With scalar-relativistic r2SCAN, we obtain for the Nb–Ir pair (neutral atoms, isolated) (lowest-energy state found, ratio of the interatomic potential to the unscreened nuclear repulsion) (remark: not checked against measurements) a screening function of the repulsive pair potential at 0.8 Å of 0.0115, a screening function of the repulsive pair potential at 0.9 Å of 0.00763 and a screening function of the repulsive pair potential at 1 Å of 0.00506.
With scalar-relativistic r2SCAN, we obtain for an isolated pair of neutral Nb and Tc atoms (lowest electronic state found, the interaction energy over the bare nuclei's repulsion) (remark: not checked against measurements; r2SCAN's free Tc atom has a configuration that isn't the lowest in CCSD(T)) a screening function of the repulsive pair potential at 1.6 Å of 1.88e-05, a screening function of the repulsive pair potential at 1.8 Å of -0.000293 and a screening function of the repulsive pair potential at 2 Å of -0.000369.
With scalar-relativistic r2SCAN, we obtain for the He–F pair (neutral atoms, isolated) (lowest-energy state found, ratio of the interatomic potential to the unscreened nuclear repulsion) (remark: not checked against measurements) a screening function of the repulsive pair potential at 0.25 Å of 0.285, a screening function of the repulsive pair potential at 0.3 Å of 0.222, a screening function of the repulsive pair potential at 0.35 Å of 0.172, a screening function of the repulsive pair potential at 0.4 Å of 0.134, a screening function of the repulsive pair potential at 0.45 Å of 0.106 and a screening function of the repulsive pair potential at 0.5 Å of 0.0845.
With scalar-relativistic r2SCAN, we obtain for an isolated pair of neutral Si and Rh atoms (lowest electronic state found, the interaction energy over the bare nuclei's repulsion) (remark: not checked against measurements) a screening function of the repulsive pair potential at 1.1 Å of 0.00697, a screening function of the repulsive pair potential at 1.2 Å of 0.00445, a screening function of the repulsive pair potential at 1.3 Å of 0.00271, a screening function of the repulsive pair potential at 1.4 Å of 0.00149, a screening function of the repulsive pair potential at 1.5 Å of 0.000643 and a screening function of the repulsive pair potential at 1.6 Å of 4.45e-05.
Calculations on the Pt–Bi pair (neutral atoms, isolated) (lowest-energy state found, ratio of the interatomic potential to the unscreened nuclear repulsion) with scalar-relativistic r2SCAN (remark: not checked against measurements) yield a screening function of the repulsive pair potential at 0.45 Å of 0.0404, a screening function of the repulsive pair potential at 0.5 Å of 0.0313, a screening function of the repulsive pair potential at 0.6 Å of 0.0198, a screening function of the repulsive pair potential at 0.7 Å of 0.0132, a screening function of the repulsive pair potential at 0.8 Å of 0.00888 and a screening function of the repulsive pair potential at 0.9 Å of 0.00611.
Calculations on the Ar–Os pair (neutral atoms, isolated) (lowest-energy state found, ratio of the interatomic potential to the unscreened nuclear repulsion) with scalar-relativistic r2SCAN (remark: not checked against measurements) yield a screening function of the repulsive pair potential at 0.7 Å of 0.0215, a screening function of the repulsive pair potential at 0.8 Å of 0.0148 and a screening function of the repulsive pair potential at 0.9 Å of 0.0102.
Calculations on the N–W pair (neutral atoms, isolated) (lowest-energy state found, ratio of the interatomic potential to the unscreened nuclear repulsion) with scalar-relativistic r2SCAN (remark: not checked against measurements) yield a screening function of the repulsive pair potential at 0.2 Å of 0.219, a screening function of the repulsive pair potential at 0.25 Å of 0.167, a screening function of the repulsive pair potential at 0.3 Å of 0.130, a screening function of the repulsive pair potential at 0.35 Å of 0.102, a screening function of the repulsive pair potential at 0.4 Å of 0.0804 and a screening function of the repulsive pair potential at 0.45 Å of 0.0641.
Calculations on the Co–Au pair (neutral atoms, isolated) (lowest-energy state found, ratio of the interatomic potential to the unscreened nuclear repulsion) with scalar-relativistic r2SCAN (remark: not checked against measurements) yield a screening function of the repulsive pair potential at 0.35 Å of 0.0865, a screening function of the repulsive pair potential at 0.4 Å of 0.0670, a screening function of the repulsive pair potential at 0.45 Å of 0.0530, a screening function of the repulsive pair potential at 0.5 Å of 0.0424, a screening function of the repulsive pair potential at 0.6 Å of 0.0272 and a screening function of the repulsive pair potential at 0.7 Å of 0.0173.